Calculations on Sc2InN3 in P-3m1 (ε_[0001] = -0.5%, uniaxial) with G0W0+BSE yield a BSE refractive index at 589 nm of 3.109.

Calculations on GeC in P42/mnm with HSE06+BSE yield a BSE refractive index at 589 nm of 2.829.

With HSE06+BSE, we obtain for Ra3Sr3Se2O4 in P-1 (keeping the Ra3Sr3S2O4 lattice) a BSE refractive index at 589 nm of 2.306.

With HSE06+BSE, we obtain for ZrGeO4 in I41/amd a BSE refractive index at 589 nm of 2.100.